Computed values

DFT-PBE predicts that Cd2MgHgS2Se2 (space group Pm, monoclinic) (remark: doubtful: it includes the strain energy of another functional's geometry) has a mixing energy relative to CdMgSSe and CdHgSSe in the P3m1 structure of 4.138 meV per atom.